Calculated properties

With transition-state theory on HSE06-D3(BJ)//r²SCAN+rVV10, we obtain for the reaction [C2H3O2]* + Hf(NO3)4 → NO3* + [C2H3O2]Hf(NO3)3 at a full inhibitor layer of acetic acid (bound by AcOH + NH2* → C2H3O2* + NH3; 4.3 per nm²), less one molecule per cell, on a-Si3N4 slab terminated by NH2 (4.3 nm⁻²) and NH (4.3 nm⁻²) (1.16 nm² surface unit cell, gas-phase pressure of 10 Pa) (remark: not checked against measurements; from a constrained structure, not a true saddle; its edge-sharing tetrahedra may be unusually reactive; one patch of a glass that a learned potential made; the slab has a lower form; with estimated vibrations) a log10(net TOF / s⁻¹) at 150 °C, without competing reactions of -17.3, a log10(net TOF / s⁻¹) at 250 °C, without competing reactions of -14.7 and a log10(net TOF / s⁻¹) at 350 °C, without competing reactions of -12.9.
Calculations on the reaction [C5H4N]* + HfCl4 → Cl* + [C5H4N]HfCl3* at a full inhibitor layer of pyridine (bound by pyridine → C5H4N* + ½ H2; 4.6 per nm²) on bare Mo(110) (1.54 nm² cell, gas at 10 Pa) with transition-state theory on optB88-vdW//r²SCAN+rVV10 (remark: not checked against measurements; the product can fall back, so it assumes a further step that takes 1 s; with estimated vibrations) yield a log10(net TOF / s⁻¹) at 150 °C, without competing reactions of -12.7, a log10(net TOF / s⁻¹) at 250 °C, without competing reactions of -12.8 and a log10(net TOF / s⁻¹) at 350 °C, without competing reactions of -12.8.
With transition-state theory on rev-vdW-DF2//r²SCAN+rVV10, we obtain for the reaction O-H* + RuO4 → O-RuO3(OH)* at a full inhibitor layer of methanesulfonic acid (bound by MeSO3H + OH* → CH3SO3* + H2O; 3.4 per nm²) on amorphous SiO2 surface with an OH density of 4.1 nm⁻² (1.45 nm² surface unit cell, gas-phase pressure of 10 Pa) (remark: not checked against measurements; one patch of a glass that a learned potential made; the product can fall back, so it assumes a further step that takes 1 s; the slab has a lower form; with estimated vibrations) a log10(net TOF / s⁻¹) at 150 °C, without competing reactions of -31.7, a log10(net TOF / s⁻¹) at 250 °C, without competing reactions of -27.9 and a log10(net TOF / s⁻¹) at 350 °C, without competing reactions of -25.4.
Calculations on the reaction [C2H6N]* + AlMe3 → Me* + [C2H6N]AlMe2 (AlMe3 = trimethylaluminium) at a full inhibitor layer of bis(dimethylamino)dimethylsilane (bound by SiMe2(NMe2)2 → SiC4H12N* + C2H6N*; 1.3 per nm²) on bare W(110) slab (1.48 nm² surface unit cell, gas-phase pressure of 10 Pa) with transition-state theory on rev-vdW-DF2//r²SCAN+rVV10 (remark: not checked against measurements; from a constrained structure, not a true saddle; with estimated vibrations) yield a log10(net TOF / s⁻¹) at 150 °C, without competing reactions of 4.2, a log10(net TOF / s⁻¹) at 250 °C, without competing reactions of 3.7 and a log10(net TOF / s⁻¹) at 350 °C, without competing reactions of 2.9.
With transition-state theory on r²SCAN+rVV10, we obtain for the reaction O-H* + MoO2Cl2 → O-MoOCl2(OH)* at a full inhibitor layer of trimethoxy(propyl)silane (bound by Si(nPr)(OMe)3 + H* → SiC5H13O2* + CH4O; 1.8 per nm²) on TiN(111) + 1 ML O (next-layer N sites) + 1/3 ML H (on O) (1.62 nm² surface unit cell, gas-phase pressure of 10 Pa) (remark: not checked against measurements; from a constrained structure, not a true saddle; the adsorbed precursor is ionized, so this holds only at about one per cell; the product can fall back, so it assumes a further step that takes 1 s; with estimated vibrations) a log10(net TOF / s⁻¹) at 250 °C, without competing reactions of -0.5, a log10(net TOF / s⁻¹) at 400 °C, without competing reactions of -3.4 and a log10(net TOF / s⁻¹) at 550 °C, without competing reactions of -5.2.
Calculations on the reaction O-H* + InMe3 → O-InMe2* + CH4 (InMe3 = trimethylindium) on amorphous HfO2 with 6.7 OH per nm² (1.19 nm² cell, gas at 10 Pa) with transition-state theory on ωB97M-V//r²SCAN+rVV10 (remark: r2SCAN+rVV10 missed its lab check on sticking probabilities; one patch of a glass that a learned potential made) yield a log10(net TOF / s⁻¹) at 150 °C, without competing reactions of 4.3, a log10(net TOF / s⁻¹) at 250 °C, without competing reactions of 3.9, a log10(net TOF / s⁻¹) at 350 °C, without competing reactions of 3.2 and a log10(net TOF / s⁻¹) at 450 °C, without competing reactions of 2.6.
With transition-state theory on optB88-vdW//r²SCAN+rVV10, we obtain for the reaction Ru(EtCp)(dmpd) → C14H19Ru* + H* (by C-H scission; Ru(EtCp)(dmpd) = (2,4-dimethylpentadienyl)(ethylcyclopentadienyl)ruthenium) at a full inhibitor layer of (dimethylamino)trimethylsilane (bound by SiMe3(NMe2) → SiC5H14N* + ½ H2; 1.9 per nm²), less one molecule per cell, on bare Ru(0001) slab (1.57 nm² surface unit cell, gas-phase pressure of 10 Pa) (remark: not checked against measurements; an unconfirmed saddle; with estimated vibrations) a log10(net TOF / s⁻¹) at 150 °C, without competing reactions of 4.2, a log10(net TOF / s⁻¹) at 250 °C, without competing reactions of 4.1 and a log10(net TOF / s⁻¹) at 350 °C, without competing reactions of 4.1.
With transition-state theory on rev-vdW-DF2//r²SCAN+rVV10, we obtain for the reaction [C3H4F3S]* + MoO2Cl2 → Cl* + [C3H4F3S]MoO2Cl at a full inhibitor layer of CF3C2H4SH (bound by CF3C2H4SH + OH* → C3H4SF3* + H2O; 2.7 per nm²), less one molecule per cell, on amorphous Al2O3 with 7.2 OH per nm² (1.11 nm² cell, gas at 10 Pa) (remark: not checked against measurements; an unconfirmed saddle; one patch of a glass that a learned potential made; other bonds change too; the slab has a lower form; with estimated vibrations) a log10(net TOF / s⁻¹) at 250 °C, without competing reactions of 4.2, a log10(net TOF / s⁻¹) at 400 °C, without competing reactions of 4.1 and a log10(net TOF / s⁻¹) at 550 °C, without competing reactions of 3.9.
With transition-state theory on HSE06-D3(BJ)//r²SCAN+rVV10, we obtain for the reaction Mo(CO)5* + H2 → Mo(CO)5(H2) (which leaves the surface) on amorphous TiO2 with 4.1 OH per nm², carrying the product of Mo(CO)6 → Mo(CO)5* + CO (1.46 nm² cell, gas at 10 Pa) (remark: not checked against measurements; one patch of a glass that a learned potential made) a log10(net TOF / s⁻¹) at 150 °C, without competing reactions of -4.4, a log10(net TOF / s⁻¹) at 250 °C, without competing reactions of -2.8, a log10(net TOF / s⁻¹) at 350 °C, without competing reactions of -1.7 and a log10(net TOF / s⁻¹) at 450 °C, without competing reactions of -0.9.